wurtzite gallium nitride, H–Mn defect pair (H$_{i}$–Mn$_{Ga}$), charge 0, spin 5/2, about C3v symmetry, nucleus: Mn with 1 H at 1.90 Å and 4 N at 2.00 to 2.46 Å, part of the defect and with the most spin
functional: HSE06 hybrid DFT
remark: transition-metal guests' couplings missed their lab check; the orbital term is left out, and may be large
principal value of A(⁵⁵Mn) with the smallest absolute value: -16.7 MHz
intermediate-magnitude principal value of the ⁵⁵Mn hyperfine tensor: -16.7 MHz
largest-magnitude principal value of the ⁵⁵Mn hyperfine tensor: -32.4 MHz
core-polarization contribution to the ⁵⁵Mn isotropic hyperfine constant: -218 MHz